Calculated properties

hafnium oxide [Pca21], Y dopant on a Hf site neighboring a Sc dopant on a Hf site | DFT-HSE06 (remark: the host may rearrange around Sc_Hf–Y_Hf(+1); a lower state of Sc_Hf–Y_Hf(+1) may be missing; the host may rearrange around Sc_Hf(+1)) | binding energy E_b (positive means attraction) for (Sc_Hf-Y_Hf)[+] formed from Sc_Hf[+] + Y_Hf[0] 0.70 eV
monoclinic zirconia, Si dopant on a Zr site neighboring a Hf dopant on a Zr site | DFT-HSE06 | binding energy E_b (positive means attraction) for (Hf_Zr-Si_Zr)[+] formed from Hf_Zr[0] + Si_Zr[+] -0.04 eV | binding energy E_b (positive means attraction) for (Hf_Zr-Si_Zr)[0] formed from Hf_Zr[0] + Si_Zr[0] -0.01 eV | binding energy E_b (positive means attraction) for (Hf_Zr-Si_Zr)[-] formed from Hf_Zr[0] + Si_Zr[-] 0.02 eV